DFT results

rev-vdW-DF2//r²SCAN+rVV10 run on clean Mo(110) surface, reaction AlEt3 → AlEt2* + Et* (AlEt3 = triethylaluminium) at a full inhibitor layer of (dimethylamino)trimethylsilane (bound by SiMe3(NMe2) → SiC5H14N* + ½ H2; 2.0 per nm²), 1.54 nm² of surface per supercell (remark: not checked against measurements; the inhibitors move aside, over an unknown barrier) finished: ETS − E(separated reactants) = -0.97 eV, activation energy from the adsorbed state = 0.16 eV, transition-state energy difference between the inhibited and uninhibited surfaces (inhibited − uninhibited, each at its best site) = 1.19 eV, reaction energy to the adsorbed products, relative to the separated reactants = -1.86 eV
optB88-vdW//r²SCAN+rVV10 run on Cu2O(100) with bridging OH at an areal density of 5.6/nm², standing in for copper's native oxide, reaction O-[C3H9Si]* + Ru(EtCp)2 → O-Ru(EtCp)* + [C3H9Si]EtCp (Ru(EtCp)2 = bis(ethylcyclopentadienyl)ruthenium) at a full inhibitor layer of (dimethylamino)trimethylsilane (bound by SiMe3(NMe2) + H* → SiC3H9* + C2H7N; 2.8 per nm²), 1.43 nm² of surface per supercell (remark: not checked against measurements; from a constrained structure, not a true saddle) finished: ETS − E(separated reactants) = 4.89 eV, activation energy from the adsorbed state = 5.80 eV
HSE06-D3(BJ)//r²SCAN+rVV10 run on a-Si3N4 with 4.3 NH2/nm² and 4.3 NH/nm², reaction [C2F3O2]* + HfCl4 → Cl* + [C2F3O2]HfCl3 at a full inhibitor layer of CF3COOH (bound by CF3COOH + NH2* → C2O2F3* + NH3; 3.4 per nm²), less one molecule per cell,, 1.16 nm² of surface per supercell (remark: not checked against measurements; its edge-sharing tetrahedra may be unusually reactive; one patch of a glass that a learned potential made; the slab has a lower form) finished: ETS − E(separated reactants) = 0.92 eV, activation energy from the adsorbed state = 1.98 eV, reaction energy to the adsorbed products, relative to the separated reactants = 0.07 eV, reaction energy between isolated reactants and isolated products = 0.33 eV
RPBE//r²SCAN+rVV10 run on clean W(110) surface, reaction Si2Cl6 → Si2Cl3* + Cl* + Cl* + Cl* (in which further bonds part too), 1.13 nm² of surface per supercell (remark: r2SCAN+rVV10 missed its lab check on barriers) finished: ETS − E(separated reactants) = 0.78 eV
optB88-vdW//r²SCAN+rVV10 run on amorphous HfO2 film surface with an areal OH density of 6.7/nm², reaction [C5H9O2]* + HfCp(NMe2)3 → NMe2* + [C5H9O2]Hf(C5H5)(NMe2)2* (HfCp(NMe2)3 = (cyclopentadienyl)tris(dimethylamido)hafnium) at a full inhibitor layer of pivalic acid (bound by tBuCOOH + OH* → C5H9O2* + H2O; 3.3 per nm²), less one molecule per cell,, 1.19 nm² of surface per supercell (remark: not checked against measurements; an unconfirmed saddle; one patch of a glass that a learned potential made) finished: ETS − E(separated reactants) = 0.59 eV, activation energy from the adsorbed state = 2.00 eV
r²SCAN+rVV10 run on clean Cu(111) surface, reaction [C5H4N]* + RuCp2 → C5H5* + [C5H4N]Ru(C5H5)* (RuCp2 = bis(cyclopentadienyl)ruthenium) at a full inhibitor layer of pyridine (bound by pyridine → C5H4N* + ½ H2; 4.7 per nm²), 1.48 nm² of surface per supercell (remark: not checked against measurements; from a constrained structure, not a true saddle) finished: ETS − E(separated reactants) = 5.99 eV, activation energy from the adsorbed state = 6.60 eV
HSE06-D3(BJ)//r²SCAN+rVV10 run on amorphous Al2O3 film surface with an areal OH density of 7.2/nm², reaction [C5H7O2]* + Ru(tmm)(CO)3 → [C5H7O2]Ru(tmm)(CO)2* + CO (Ru(tmm)(CO)3 = tricarbonyl(trimethylenemethane)ruthenium) at a full inhibitor layer of acetylacetone (enol) (bound by Hacac + OH* → C5H7O2* + H2O; 3.6 per nm²), less one molecule per cell,, 1.11 nm² of surface per supercell (remark: not checked against measurements; an unconfirmed saddle; one patch of a glass that a learned potential made; the slab has a lower form) finished: ETS − E(separated reactants) = 1.47 eV, activation energy from the adsorbed state = 1.94 eV
optB88-vdW//r²SCAN+rVV10 run on amorphous SiO2 with a methylated surface, used as a model of SiOCH, having 2.8 Si-CH3 and 1.4 OH per square nanometer, reaction O-H* + Ru(tmm)(CO)3 → O-Ru(CO)3(tmm·H)* (Ru(tmm)(CO)3 = tricarbonyl(trimethylenemethane)ruthenium) at a full inhibitor layer of butyltrihydroxysilane (bound by Si(nBu)(OH)3 → SiC4H11O3* + H*; 2.8 per nm²), less one molecule per cell,, 1.45 nm² of surface per supercell (remark: not checked against measurements; a higher saddle may lie on the way; a surface atom is drawn up, over an unknown barrier; an unconfirmed saddle; one patch of a glass that a learned potential made; the slab may have a lower form) finished: ETS − E(separated reactants) = 0.73 eV, activation energy from the adsorbed state = 1.73 eV, transition-state energy difference between the inhibited and uninhibited surfaces (inhibited − uninhibited, each at its best site) = 0.51 eV
rev-vdW-DF2//r²SCAN+rVV10 run on bare TiN(100), reaction [C2H3O2]* + Ru(EtCp)(dmpd) → dmpd* + [C2H3O2]Ru(EtCp)* (Ru(EtCp)(dmpd) = (2,4-dimethylpentadienyl)(ethylcyclopentadienyl)ruthenium) at a full inhibitor layer of acetic acid (bound by AcOH → C2H3O2* + ½ H2; 5.6 per nm²), less one molecule per cell,, 1.78 nm² cell (remark: not checked against measurements; from a constrained structure, not a true saddle) finished: ETS − E(separated reactants) = 3.58 eV, activation energy from the adsorbed state = 4.59 eV
PBE0-D3(BJ) on r²SCAN+rVV10 geometries run on borophosphosilicate glass with three B and two P to 14 Si (modelled as Si28B6P4O75), reaction B-O + NH3 → B-NH2 + H-O of one molecule with one B-O bond, at one 1.35 Å bond picked as typical, with the attacked B bonded to 3 O, and the leaving O to 1 B and 1 Si at an angle of 149° to the bond (remark: barely checked against measurements; the glass is a bond-switching model; probably about 0.2 eV too low, to judge by coupled cluster on molecules) finished: transition state energy ETS (referenced to the free gas and pristine glass) = 1.03 eV
rev-vdW-DF2//r²SCAN+rVV10 run on bare Ru(0001), reaction Hf(NMe2)4 → C8H23HfN4* + H* (by C-H scission; Hf(NMe2)4 = tetrakis(dimethylamido)hafnium) at a full inhibitor layer of hexanethiol (bound by HexSH → C6H13S* + ½ H2; 5.7 per nm²), 1.57 nm² cell (remark: not checked against measurements; from a constrained structure, not a true saddle) finished: ETS − E(separated reactants) = 7.44 eV, activation energy from the adsorbed state = 7.85 eV, transition-state energy difference between the inhibited and uninhibited surfaces (inhibited − uninhibited, each at its best site) = 10.27 eV
rev-vdW-DF2 on r²SCAN+rVV10 geometries run on organosilicate glass (SiCOH) with 25% of the bridging O atoms replaced by CH2 (Si32C16O48H32 supercell), reaction Si-O + HCl → Si-Cl + H-O of one molecule with one Si-O bond, at one Si–O–Si linkage of 130°, 1.63 Å breaking bond selected for a low-energy saddle point, target Si bonded to 3 O and 1 C, leaving O to 2 Si (remark: barely checked against measurements; the glass is a bond-switching model; probably about 0.2 eV too low, to judge by coupled cluster on molecules; the attacked bond doesn't fully break) finished: transition state energy ETS (referenced to the free gas and pristine glass) = 0.78 eV, barrier to reaction from the molecule's energetically most favourable state beside the bond = 1.26 eV
HSE06-D3(BJ)//r²SCAN+rVV10 run on wurtzite CoO(0001) with 5.7 bridging OH per nm² (a model of cobalt's native oxide), reaction [C4H9S]* + Hf(NMe2)4 → NMe2* + [C4H9S]Hf(NMe2)3 (Hf(NMe2)4 = tetrakis(dimethylamido)hafnium) at a full inhibitor layer of butanethiol (bound by BuSH + OH* → C4H9S* + H2O; 5.7 per nm²), 1.40 nm² cell (remark: not checked against measurements; from a constrained structure, not a true saddle) finished: ETS − E(separated reactants) = 7.28 eV, activation energy from the adsorbed state = 7.81 eV
rev-vdW-DF2//r²SCAN+rVV10 run on clean C54-TiSi2(001) surface, reaction Hf(NMe2)4 → C8H23HfN4* + H* (by C-H scission; Hf(NMe2)4 = tetrakis(dimethylamido)hafnium) at a full inhibitor layer of 3-hexyne (bound by hexyne → C6H9* + H*; 2.6 per nm²), less one molecule per cell,, 1.57 nm² of surface per supercell (remark: not checked against measurements; from a constrained structure, not a true saddle; the slab has a lower form) finished: ETS − E(separated reactants) = -0.44 eV, activation energy from the adsorbed state = 1.20 eV, transition-state energy difference between the inhibited and uninhibited surfaces (inhibited − uninhibited, each at its best site) = 1.81 eV
r²SCAN+rVV10 run on Si36N22C28H54 model of a-SiCN:H at 39 at% H, reaction Si-H + H2 → Si-H + H2 of one molecule with one Si-H bond, one representative site: d(Si–H) = 1.48 Å, attacked Si neighbors 1 H + 1 N + 2 C, leaving H neighbors 1 Si (remark: barely checked against measurements; the glass is a bond-switching model; other bonds change too; probably about 0.2 eV too low, to judge by coupled cluster on molecules) finished: transition state energy ETS (referenced to the free gas and pristine glass) = 2.51 eV, barrier to reaction from the molecule's energetically most favourable state beside the bond = 2.65 eV
r²SCAN+rVV10 run on glassy HfSiO4, reaction Hf-O + H2O → Hf-OH + H-O of one molecule with one Hf-O bond, representative scissile bond of 2.07 Å, attacked Hf center 6-fold coordinated by O, departing O 3-fold by Hf, angled 98° and 138° from that bond (remark: barely checked against measurements; a learned potential made the glass; other bonds change too; probably about 0.2 eV too low, to judge by coupled cluster on molecules; the search is unsure in glasses with a metal; the attacked bond doesn't fully break) finished: transition state energy ETS (referenced to the free gas and pristine glass) = 0.15 eV
rev-vdW-DF2//r²SCAN+rVV10 run on hydroxylated monoclinic ZrO2(-111) with 4.5 bridging OH nm⁻², reaction Ru(tmm)(CO)3 → Ru(tmm)(CO)2* + CO (Ru(tmm)(CO)3 = tricarbonyl(trimethylenemethane)ruthenium) at a full inhibitor layer of butylphosphonic acid (bound by BuPO3H2 + OH* → PC4H10O3* + H2O; 4.5 per nm²), 1.33 nm² of surface per supercell (remark: not checked against measurements; a surface atom is drawn up, over an unknown barrier; from a constrained structure, not a true saddle; the reference layer relaxed to a lower form) finished: ETS − E(separated reactants) = 8.31 eV, activation energy from the adsorbed state = 8.82 eV, transition-state energy difference between the inhibited and uninhibited surfaces (inhibited − uninhibited, each at its best site) = 7.39 eV
HSE06-D3(BJ)//r²SCAN+rVV10 run on amorphous TiO2 film surface with an areal OH density of 4.1/nm², reaction O-H* + Ru(tmm)(CO)3 → O-Ru(CO)3(tmm·H)* (Ru(tmm)(CO)3 = tricarbonyl(trimethylenemethane)ruthenium) at a full inhibitor layer of trimethoxy(propyl)silane (bound by Si(nPr)(OMe)3 + H* → SiC5H13O2* + CH4O; 2.0 per nm²), 1.46 nm² of surface per supercell (remark: not checked against measurements; one patch of a glass that a learned potential made) finished: ETS − E(separated reactants) = 1.50 eV, activation energy from the adsorbed state = 2.20 eV, transition-state energy difference between the inhibited and uninhibited surfaces (inhibited − uninhibited, each at its best site) = 1.28 eV, reaction energy to the adsorbed products, relative to the separated reactants = 0.00 eV